Calculated properties

At the r2SCAN meta-GGA level, the V_C-P_Si associate in 4H-carborundum shows a transition level above valence band (+3/+2) of 0.16 eV, a transition level above valence band (+2/+1) of 0.60 eV, a transition level above valence band (+1/0) of 1.67 eV and a transition level above valence band (0/-1) of 2.02 eV.
At the HSE06 hybrid DFT level, Sc vacancy in B-type Sc2O3 (C2/m) (site 4i at 0.19 0 0.14) (remark: further charges may be stable) shows a transition level above valence band (+3/+1) of 0.91 eV, a transition level below conduction band (+3/+1) of 4.31 eV, a transition level above valence band (+1/-3) of 1.28 eV and a transition level below conduction band (+1/-3) of 3.95 eV.
According to r2SCAN with HSE06 band edges, the V_Mg defect in MgZn₂Se₃ (#9) has an emission width at 300 K (electron capture at charge -1) of 0.36 eV.
At the r2SCAN with HSE06 band edges level, the Fe_Li defect in lithium orthogermanate (Li₄GeO₄) (#63) (site 8g at 0.15 0.27 0.25) shows a zero phonon line (electron capture at charge +2) of 4.28 eV, a relaxation energy (electron capture at charge +2) of 1.08 eV, a mean phonon energy (electron capture at charge +2) of 78 meV, a lower bound on the Huang Rhys factor (electron capture at charge +2) of 13.8, a classical barrier to nonradiative capture (electron capture at charge +2) of 2.38 eV and an emission peak if radiative (electron capture at charge +2) of 3.20 eV.
At the r2SCAN with HSE06 band edges level, the Mg_Cu defect in sulvanite-type copper vanadium selenide (in the growth that favours it most) shows a formation energy with Fermi level in mid gap of 1.25 eV.
According to r2SCAN+rVV10, an excess electron self-trapped as a small polaron in ordered Mg₀.₅Zn₀.₅Se (#156) (remark: no self-trapped carrier was found) has a trapping energy of 0.00 eV.
According to r2SCAN meta-GGA, the half-Heusler YPdSb(100) surface (#216) (top layer a half layer of Pd, then YSb) has a tensile surface stress averaged over directions of 0.6 N/m.
According to r2SCAN meta-GGA, the V_Ge⁰ defect in Y₃Ir₂Ge₃ (#63) (site 8f at 0 0.13 0.04, Ge-rich) has a defect formation energy of 2.61 eV.
According to HSE06 hybrid DFT, the Mn_Zn defect in orthorhombic zinc tantalate (remark: further charges may be stable) has a transition level above valence band (+3/+2) of 0.03 eV, a transition level below conduction band (+3/+2) of 4.62 eV, a transition level above valence band (+2/+1) of 1.49 eV, a transition level below conduction band (+2/+1) of 3.16 eV, a transition level above valence band (+1/0) of 2.14 eV and a transition level below conduction band (+1/0) of 2.51 eV.
According to r2SCAN meta-GGA, the (101) surface of Sr4MgZn (P4/mmm) (ending in Sr over Sr and MgZn) has a work function of 2.68 eV.
According to r2SCAN meta-GGA, the Hf₂PtAl₃(011̄2) surface (#166) (top layer Hf, then PtAl) has a work function of 3.53 eV.
According to r2SCAN with HSE06 band edges, the Mo_As defect in tilasite (CaMg(AsO₄)F) has an emission width at 300 K (hole capture at charge 0) of 0.83 eV.
According to r2SCAN with HSE06 band edges, the Ag_Cd defect in AgCd₂AlO₄ (#121) (remark: further charges may be stable) has a transition level above valence band (0/-1) of 0.95 eV and a transition level below conduction band (0/-1) of 0.41 eV.
At the r2SCAN+rVV10 level, the orthorhombic stannous sulfide(101) surface (#62) (top layer Sn, then Sn and S) shows a tensile surface stress averaged over directions of 0.8 N/m.
According to r2SCAN with HSE06 band edges, the Ho_Cd defect in barium cadmium tantalate (Ba₃CdTa₂O₉) (#164) (remark: further charges may be stable) has a unpaired electrons outside 4f shells (charge +1) of 0.00 and a unpaired electrons outside 4f shells (charge 0) of 1.
At the r2SCAN+rVV10 level, the Ga₂Se₅(001) surface (#12) (top layer a half layer of Se, then Se and GaSe, from the bulk band edges) shows an electron affinity of 4.25 eV.
According to r2SCAN with HSE06 band edges, the La_Sr defect in Sr₂(NO₃)(OH)₃ (#189) (remark: further charges may be stable) has a unpaired electrons (charge +1) of 0.00 and a unpaired electrons (charge 0) of 1.
According to r2SCAN+rVV10, Ag₂CdSnTe₄ (#121) has an energy above hull of 26 meV/atom, a cohesive energy of 2.87 eV/atom, a density of 5.97 g/cm³ and a formation energy with spin-orbit coupling of -0.217 eV/atom.
According to r2SCAN with HSE06 band edges, interstitial C in CaB2C2 (I4/mcm) has a unpaired electrons (charge +2) of 0.00, a unpaired electrons (charge 0) of 0.00 and a unpaired electrons (charge -1) of 1.
According to r2SCAN with HSE06 band edges, the Ni_Sr defect in strontium selenite (SrSeO₃) (#11) has a transition level above valence band (+1/0) of 0.71 eV, a transition level below conduction band (+1/0) of 4.43 eV, a transition level above valence band (0/-1) of 3.76 eV, a transition level below conduction band (0/-1) of 1.39 eV, a transition level above valence band (-1/-2) of 4.02 eV and a transition level below conduction band (-1/-2) of 1.13 eV.
According to r2SCAN meta-GGA, the (110) surface of Ga2Ge2O7 (C2/m) (ending in 2 O over Ga) has a surface energy of 0.89 J/m².
At the r2SCAN+rVV10 with HSE06 band edges level, La on Au's site in La3Au3Bi4 (I-43d) shows a unpaired electrons (charge +2) of 0.00 and a unpaired electrons (charge +1) of 1.
At the r2SCAN meta-GGA level, the ZnBeSe₂(010) surface (#26) (top layer ZnSe, then Be) shows a tensile surface stress averaged over directions of 0.2 N/m.
At the HSE06 hybrid DFT level, the Hf₃SiO₈(111) surface (#215) (top layer O, then 3 O and Hf₃Si, from the bulk band edges) shows an electron affinity of 1.89 eV.